rev-vdW-DF2 with HSE06 band edges gives a Na_Mo center in 2H-MoTe2 (atoms exchanged with reservoirs of the pure elements) (remark: not checked against measurements) a formation energy ΔEf with the Fermi level at the center of the bandgap of 2.94 eV and an equilibrium charge state for a mid-gap Fermi level of -2 e. rev-vdW-DF2 with HSE06 band edges predicts that a Pd_B center in Al7 B1 N8 in Cm, no. 8 (chemically ordered alloy, elemental reservoirs (Δμi = 0 for all species)) (remark: not converged with the cell's size; not checked against measurements) has a formation energy ΔEf with the Fermi level at the center of the bandgap of 4.08 eV and an equilibrium charge state for a mid-gap Fermi level of -1 e. rev-vdW-DF2 with HSE06 band edges gives a Ba_Ga center in Al1 Ga3 P4 in P-43m, no. 215 (chemically ordered alloy, elemental reservoirs (Δμi = 0 for all species)) (remark: not converged with the cell's size; not checked against measurements) a formation energy ΔEf with the Fermi level at the center of the bandgap of 2.16 eV and an equilibrium charge state for a mid-gap Fermi level of -1 e. rev-vdW-DF2 with HSE06 band edges predicts that interstitial Pd in 1T-HfS2 in P-3m1 (with the pure elements as reservoirs) (remark: a lower state may be missing; not checked against measurements) has a formation energy ΔEf with the Fermi level at the center of the bandgap of 0.09 eV and an equilibrium charge state for a mid-gap Fermi level of 0.00 e. HSE06 gives a P_Ga center in Al1 Ga1 Sb2 in P-4m2, no. 115 (chemically ordered alloy, elemental reservoirs (Δμi = 0 for all species)) (remark: not checked against measurements) a formation energy ΔEf with the Fermi level at the center of the bandgap of 2.21 eV, an equilibrium charge state for a mid-gap Fermi level of 1 e, a formation energy E_f of the defect with charge +2 for a Fermi level at the top of the valence band of 1.38 eV, a formation energy E_f of the defect with charge +1 for a Fermi level at the top of the valence band of 1.66 eV and a formation energy E_f of the defect with charge 0 for a Fermi level at the top of the valence band of 2.27 eV. HSE06 gives a Hf_Zn center in Mg1 Se8 Zn7 in F-43m, no. 216 (at the 4b lattice site of an ordered alloy, with 4 selenium neighbours averaging 2.47 Å from the site, atoms exchanged with the pure elemental phases) (remark: a lower state may be missing; a hybrid suits this metal reservoir poorly; not checked against measurements) a formation energy ΔEf with the Fermi level at the center of the bandgap of 0.11 eV, an equilibrium charge state for a mid-gap Fermi level of 2 e, a formation energy E_f of the defect with charge +2 for a Fermi level at the top of the valence band of -2.38 eV and a formation energy E_f of the defect with charge +1 for a Fermi level at the top of the valence band of -0.67 eV. rev-vdW-DF2 with HSE06 band edges gives a Sr_Al center in zinc-blende AlSb (atoms exchanged with reservoirs of the pure elements) (remark: not converged with the cell's size; not checked against measurements) a formation energy ΔEf with the Fermi level at the center of the bandgap of 0.51 eV and an equilibrium charge state for a mid-gap Fermi level of -1 e. HSE06 gives Sn on Al's site in MgAl2O4 spinel in Fd-3m (with the pure elements as reservoirs) (remark: not checked against measurements) a formation energy ΔEf with the Fermi level at the center of the bandgap of 5.06 eV, an equilibrium charge state for a mid-gap Fermi level of 1 e, a formation energy E_f of the defect with charge +1 for a Fermi level at the top of the valence band of 1.47 eV, a formation energy E_f of the defect with charge -1 for a Fermi level at the top of the valence band of 12.57 eV and a formation energy E_f of the defect with charge -3 for a Fermi level at the top of the valence band of 26.86 eV.